When 4H-silver (P6₃/mmc, #194) (-3% strain along [0001], no Poisson relaxation) is calculated with DFT (r2SCAN) (remark: doubtful: the k-mesh, or the interpolation on it, may be too coarse), the strain-induced change in total energy is 9.086 meV atom⁻¹ and the longitudinal stress in uniaxial tension (+) or compression (−) is -5.525 GPa.
When tetragonal Pt₄NiCu₅ (P4/mmm, #123) is calculated with TM, the density of states within about 0.2 eV of the Fermi energy is 0.973 states/eV per atom, the spin polarisation of the electronic states near the Fermi level is -23.45 % and the largest local magnetic moment (spin contribution) is 0.350 μB.
We ran DFT (r2SCAN) on orthorhombic AgAu₄AlSn₂ (Pmm2, #25) and found that its density of states within about 0.2 eV of the Fermi energy is 0.307 states/eV per atom.
When hexagonal CrMoP₂ (P6̄m2, #187) (P6̄m2-ordered, unlike-pair fraction 6%) is calculated with rev-vdW-DF2, the density of states within about 0.4 eV of the Fermi energy is 0.554 states/eV per atom.
We ran DFT (PBEsol) on Ta4RhFe3 (P4/mmm) and found that its wavenumber of the lowest-lying optical phonon at the Brillouin zone centre (negative if imaginary) is 98.53 cm-1.
We ran DFT (PBEsol) on Ti3VO8 (Immm) (-0.75% biaxial strain in the (100) plane) and found that its volume is 10.1 A^3/atom.
We ran SOGGA11-X on RbUO3Cl (P21/m) (+1% uniaxial strain along [100]) and found that its calculated E_g (direct) is 6.245 eV.
When MAX-phase V₂GaC (under uniaxial strain of +0.5% in the [11̄00] direction) is calculated with r²SCAN+rVV10, the volume is 11.7 A^3/atom.